CuMnS2 (Cm) by the study of a magnetic slab (r²SCAN) => calculated surface Eg (insulating spin channel) 1.41 eV